DFT results

At the rev-vdW-DF2 level, CH₃O on CoAl(110) with mixed Al/Co termination (A = 0.91 nm²) (remark: the surface itself rearranges) shows a work function (9.9 per nm²) of 2.65 eV, a mean Bader charge per adsorbate (9.9 per nm²) of -0.86 e, a work function (11.0 per nm²) of 2.74 eV and a mean Bader charge per adsorbate (11.0 per nm²) of -0.84 e. At the transition-state theory on r2SCAN+rVV10 level, the reaction Ru(PhEt)(Et-chd) → Ru(PhEt)* + Et-chd (Ru(PhEt)(Et-chd) = (1-ethyl-1,4-cyclohexadiene)(ethylbenzene)ruthenium) at a full inhibitor layer of trimethoxy(propyl)silane (bound by Si(nPr)(OMe)3 + H* → SiC5H13O2* + CH4O; 2.8 per nm²) on amorphous SiO2 with 4.1 OH per nm² (1.45 nm² cell, gas at 10 Pa) (remark: not checked against measurements; crowded by its periodic images; from a constrained structure, not a true saddle; one patch of a glass that a learned potential made; the slab has a lower form; with estimated vibrations) shows a log10 of the prefactor of the reaction from the adsorbed state in s⁻¹ (250 °C) of 13.1 and a log10 of the rate constant of the reaction from the adsorbed state in s⁻¹ (250 °C) of -43.7. At the LAK on r2SCAN geometries level, an O atom (bonded to 4 Zn; 3.05 Å from the defect) at an O vacancy (charge +2; the missing O was bonded to 4 Zn; nearest metals Zn at 2.1 Å, Zn at 2.5 Å, Zn at 2.6 Å, Zn at 2.7 Å and Zn at 3.7 Å) in a-InZnO (In:Zn = 1:5) (remark: such values missed their lab check; a learned potential made the glass; includes a lasting rearrangement of the glass) shows a quadrupole coupling C_Q of ¹⁷O of 1.93 MHz. According to HSE06 on r2SCAN geometries, a Ga atom (bonded to 4 O; 3.38 Å from the defect) at interstitial H (charge +1; as a hydroxyl; nearest metals Ga at 2.4 Å, Zn at 2.6 Å, Ga at 3.2 Å, In at 3.2 Å and Ga at 3.4 Å) in low-density amorphous InGaZnO₄ (4.75 g/cm³) (remark: such values missed their lab check; a learned potential made the glass; includes a lasting rearrangement of the glass) has a quadrupole coupling C_Q of ⁷¹Ga of -18.0 MHz. At the PBE0-D3(BJ)//ωB97X-D3(BJ) level, the gas-phase dissociative electron attachment e⁻ + MgMe(OH) → MgMe + OH⁻ (remark: not checked against measurements) shows a thermochemical threshold energy at 0 K of 2.90 eV. According to ωB97M-V//ωB97X-D3(BJ), the gas-phase dissociative electron attachment e⁻ + InMe2(SiCl3) → InMe2 + SiCl3⁻ (remark: not checked against measurements) has a thermochemical threshold energy at 0 K of -0.16 eV. At the r2SCAN+rVV10 level, the reaction SiH2Cl2(g) → SiHCl2* + H* (dissociative adsorption) at the two atoms of one dimer (bare Si and bare Si) on otherwise Cl-passivated Si(001)-2×1 surface (surface supercell of 2.36 nm²) shows a length of the new Si-Si bond in the product of 2.35 Å and a length of the new H-Si bond in the product of 1.49 Å. According to r2SCAN on HSE06 geometries, Co incorporated on the Si sublattice (Co_Si) in 4H-carborundum [P6₃mc] (4H polytype, charge -2, spin 3/2, on the hexagonal site of Si, about C3v symmetry, nucleus: Co with 4 C at 2.02 to 2.03 Å, part of the defect and with the most spin) (remark: transition-metal guests' couplings missed their lab check; the orbital term is left out, and may be large; in a test radical the isotropic part was over 25% off the all-electron value) has an isotropic ⁵⁹Co hyperfine coupling a of -60.4 MHz and an axial ⁵⁹Co hyperfine coupling b (A∥ = a + 2b) of -1.72 MHz.